Computed values

At the AK13 level, BaMg2O7Si2 in C2/c (uniaxial strain ∥ [100]: +2%) (remark: doubtful) shows a hole eff. mass (directional harmonic avg.) of 7.046 m₀.

According to HISS, C7Cl5N in Pc (remark: doubtful) has a hole eff. mass (directional harmonic avg.) of 3.115 m₀.

At the DFT (r2SCAN) level, GeLi2PbS3Se in Cmc21 (ordered Cm structure with 39% unlike-atom pairs) (remark: doubtful) shows a hole eff. mass (directional harmonic avg.) of 0.694 m₀.

At the DFT (LDA) level, ilmenite-type zinc metatitanate in R-3 shows a hole eff. mass (directional harmonic avg.) of 1.409 m₀.

According to DFT (r2SCAN), BaPbSe4Ti in P21/m (remark: doubtful) has a hole eff. mass (directional harmonic avg.) of 1.169 m₀.

According to rev-vdW-DF2, C6H5NO3 in P21/m (at 1 GPa) has a hole eff. mass (directional harmonic avg.) of 2.491 m₀.

According to DFT (r2SCAN), BaGeNa2SSe3 in Cmm2 has a hole eff. mass (directional harmonic avg.) of 1.251 m₀ and an energy difference ΔE with respect to the Cm ordered configuration of 1.499 meV per atom.

According to SCAN+rVV10, PbSrSc4O8 in P-31m (remark: doubtful) has a hole eff. mass (directional harmonic avg.) of 3.280 m₀.

At the DFT (r2SCAN) level, Cd5MgTe6 in C222 shows a hole eff. mass (directional harmonic avg.) of 0.254 m₀.

At the DFT (PBEsol) level, C2CaO6Sn in R-3 ((0001)-plane biaxial strain: -1.5%) shows a hole eff. mass (directional harmonic avg.) of 2.414 m₀, an E_strain of 2.044 meV per atom and an average in-plane normal stress (+ tensile, − compressive) of -1.532 GPa.

At the r2SCAN+D4 level, delafossite CuLaO2 ((10-10)-plane biaxial strain: -0.8%) (remark: doubtful) shows a hole eff. mass (directional harmonic avg.) of 1.979 m₀.

At the r2SCAN+rVV10 level, C10H14MgN4O8 in P-1 (at 3 GPa) (remark: doubtful) shows a hole eff. mass (directional harmonic avg.) of 3.302 m₀.

At the mBJ level, BiCl6InLi2 in R-3 shows a hole eff. mass (directional harmonic avg.) of 0.956 m₀.

According to DFT (r2SCAN), wurtz-stannite AgCd2GaS4 (uniaxial strain ∥ [001]: -2.4%) has a hole eff. mass (directional harmonic avg.) of 0.530 m₀, an E_strain of 3.237 meV per atom and a uniaxial stress (+ tensile, − compressive) of -1.709 GPa.

At the revTPSS level, BaNbO6PbSc in R3 (remark: doubtful) shows a hole eff. mass (directional harmonic avg.) of 2.668 m₀.

At the DFT (r2SCAN) level, Cd4PbS3Se2 in R3m shows a hole eff. mass (directional harmonic avg.) of 0.443 m₀.